Calculated properties

BiCu4Mg [F-43m, No. 216], tin-on-bismuth substitution, 1 out of 4 by SG4 → density of states within about 0.4 eV of the Fermi level 0.297 states/eV per atom
Si10VW4 [Fmmm, No. 69], neutral tungsten vacancy (site 2 of 2), periodic cell with 45 atoms by GGA-PBEsol → density of states within about 0.4 eV of the Fermi level 0.253 states/eV per atom